Crystal; Case; Functional; Remark; Result
the reaction Al(N(CH3)2)3* → Al(N(CH3)2)2* + N(CH3)2* on Al-terminated D023-ZrAl3(110); -; RPBE//rev-vdW-DF2; -; "activation barrier relative to the adsorbed reactant 0.60 eV; Ea,app (from the gas-phase reactant) -0.56 eV"
reaction Co(iPr-dad)2* → Co(iPr-dad)* + iPr-dad* on Co/Si-terminated CoSi(100) precovered with 3.8 I per nm²; 1.56 nm² cell, iPr-dad: 1,4-diisopropyl-1,4-diazabutadiene; optB88-vdW//rev-vdW-DF2; "the same calculation in rev-vdW-DF2 missed its lab check on clean surfaces' barriers; the barrier may be too high, as the path starts above the reactants' lowest state; the search may have missed a lower arrangement of the layer; a lower path may have been missed; DFT didn't follow the whole path"; activation barrier relative to the adsorbed reactant 1.60 eV
dissociation of adsorbed CH₃CH(CH₃)OH into adsorbed CH₃C(CH₃)OH and H on Mo(110) with 1.7 preadsorbed ethylbenzene molecules per nm²; 1.75 nm² cell, PhEt: ethylbenzene; RPBE//rev-vdW-DF2; "the search may have missed a lower arrangement of the layer; the reactant is unbound in this method, so this means little"; activation barrier relative to the adsorbed reactant 1.30 eV
the reaction Rh(CH2CHCH2)3* → Rh(CH2CHCH2)2(CH2CHCH)* + H* on Rh(111) precovered with 12.7 H per nm²; 1.57 nm² cell; optB88-vdW//rev-vdW-DF2; "the same calculation in rev-vdW-DF2 missed its lab check on clean surfaces' barriers; an adsorbed state may be short-lived"; activation barrier relative to the adsorbed reactant 0.58 eV
reaction Ir(CH2CHCHCH2)(Cp)* → Ir(CH2CHCCH2)(Cp)* + H* on Ir(111) precovered with 7.4 O per nm²; cell cross-section 1.61 nm^2; rev-vdW-DF2; this method missed its lab check on clean surfaces' barriers; "activation barrier relative to the adsorbed reactant 0.53 eV; ΔEa,app (covered − clean), with gas-phase reference states 0.14 eV"
the reaction HCO* → CO* + H* on Al/Cu-terminated η2-CuAl(001) (axes b < c < a); -; rev-vdW-DF2; this method missed its lab check; activation barrier relative to the adsorbed reactant 0.85 eV
reaction Ni(tmeda)Cl2* → Ni(tmeda)Cl* + Cl* on Al-terminated NiAl(100); tmeda: tetramethylethylenediamine; r²SCAN+rVV10//rev-vdW-DF2; "the same calculation in rev-vdW-DF2 missed its lab check; may be bound too weakly, as this method favours another spin; it probably has a faster way to split"; "activation barrier relative to the adsorbed reactant 0.16 eV; Ea,app (from the gas-phase reactant) -4.69 eV"
decomposition of HCHO* into CH₂* and O* over Si/Ti-terminated TiSi₂(131) in the C54 phase (lattice constants ordered a < b < c); -; optB88-vdW//rev-vdW-DF2; the same calculation in rev-vdW-DF2 missed its lab check; "activation barrier relative to the adsorbed reactant 0.81 eV; Ea,app (from the gas-phase reactant) -1.54 eV"
the reaction SiCl2CH3* → CH3* + SiCl2* on Ni/Si-terminated NiSi(010) (axes b < a < c); -; rev-vdW-DF2; this method missed its lab check; activation barrier relative to the adsorbed reactant 1.01 eV
SiCl(CH₃)₃* dissociation into SiCl(CH₃)₂* and CH₃* on Ni(111); -; r²SCAN+rVV10//rev-vdW-DF2; "the same calculation in rev-vdW-DF2 missed its lab check; a lower path, on which other bonds change too, may exist"; "activation barrier relative to the adsorbed reactant 1.46 eV; Ea,app (from the gas-phase reactant) 0.77 eV"
Hf(CH₃)* + CH₃* formation from Hf(CH₃)₂* on the (210) plane of HfSi with a terminating Si layer (unit cell edges b < c < a); -; RPBE//rev-vdW-DF2; -; activation barrier relative to the adsorbed reactant 1.47 eV
decomposition of chemisorbed or physisorbed SiClI₃ to surface-bound SiClI₂ and I on Co/Si-terminated CoSi₂(110); -; RPBE//rev-vdW-DF2; the reactant is unbound in this method, so this means little; activation barrier relative to the adsorbed reactant 0.15 eV
reaction NO* → N* + O* on Al/Cu-terminated θ-CuAl2(101); -; optB88-vdW//rev-vdW-DF2; the same calculation in rev-vdW-DF2 missed its lab check; activation barrier relative to the adsorbed reactant 0.03 eV
the reaction CH3C* → CH2C* + H* on Hf/N-terminated HfN(100); -; r²SCAN+rVV10//rev-vdW-DF2; the same calculation in rev-vdW-DF2 missed its lab check; activation barrier relative to the adsorbed reactant 0.67 eV
CH₃CH₂OH* → CH₂CH₂OH* + H* on Ru(0001) with 1.9 chd per nm²; 1.59 nm² cell, chd: 1,3-cyclohexadiene; rev-vdW-DF2; this method missed its lab check on clean surfaces' barriers; "activation barrier relative to the adsorbed reactant 0.76 eV; Ea of the reverse step, with the products adsorbed apart as the reference 0.90 eV"
Si₂Cl₆* → SiCl₂SiCl₃* + Cl* on Si-terminated tetragonal MoSi₂(112) with 6.5 Cl/nm² preadsorbed; cell cross-section 1.24 nm^2; r²SCAN+rVV10//rev-vdW-DF2; "the same calculation in rev-vdW-DF2 missed its lab check on clean surfaces' barriers; the surface itself rearranges; the saddle has no imaginary mode on a rigid slab; the layer rearranges into a higher form than its reference, and a lower one may exist; may include a further rebuilding of the surface; the barrier may be too low, as DFT didn't follow the whole path"; activation barrier relative to the adsorbed reactant 1.74 eV
reaction AlH3(N(CH3)3)* → AlH2(N(CH3)3)* + H* on Al-terminated Al3Ti(110) precovered with 17.9 Ti per nm²; cell cross-section 1.4 nm^2; optB88-vdW//rev-vdW-DF2; "the same calculation in rev-vdW-DF2 missed its lab check on clean surfaces' barriers; the program warned about an electronic state; an adsorbed state may be short-lived; it may split as it lands; the surface itself rearranges"; activation barrier relative to the adsorbed reactant 0.03 eV
dissociation of adsorbed SiCl₂I to adsorbed SiClI and Cl on Sc/Si-terminated ScSi(010) (unit cell with c < a < b); -; RPBE//rev-vdW-DF2; -; activation barrier relative to the adsorbed reactant 0.11 eV
the reaction Si2H6* → SiH3SiH2* + H* on Si-terminated PtSi(011) (axes b < a < c) precovered with 15.8 Si per nm²; 1.58 nm² cell; optB88-vdW//rev-vdW-DF2; "the same calculation in rev-vdW-DF2 missed its lab check on clean surfaces' barriers; the search may have missed a lower arrangement of the layer"; "activation barrier relative to the adsorbed reactant 0.73 eV; Ea,app (from the gas-phase reactant) 0.23 eV"
the reaction Ru(acac)2(CO)2* → Ru(acac)(CO)2* + acac* on Al-terminated RuAl(100) precovered with 1.9 CH3CH(CH2)CH3 per nm²; 1.61 nm² cell, acac: acetylacetonate; rev-vdW-DF2; this method missed its lab check on clean surfaces' barriers; activation barrier relative to the adsorbed reactant 0.16 eV
transfer of one hydrogen atom from NH₃* to the surface, leaving NH₂*, on CoAl(110) (Al/Co-terminated, 6.6 preadsorbed Al(CH₃)/nm²); cell cross-section 0.91 nm^2; rev-vdW-DF2; "this method missed its lab check on clean surfaces' barriers; the layer rearranges into a higher form than its reference, and a lower one may exist"; "activation barrier relative to the adsorbed reactant 1.13 eV; Ea of the reverse step, with the products adsorbed apart as the reference 1.13 eV; Ea,app (from the gas-phase reactant) 0.77 eV; ΔEa,app (covered − clean), with gas-phase reference states 0.80 eV"
dissociation of Al(CH₃CH(CH₂)CH₃)F₂* into Al(CH₃CH(CH₂)CH₃)F* and F* on Al-terminated Ni₂Al₃(101̄1); -; optB88-vdW//rev-vdW-DF2; the same calculation in rev-vdW-DF2 missed its lab check; "activation barrier relative to the adsorbed reactant 0.73 eV; Ea,app (from the gas-phase reactant) -1.86 eV"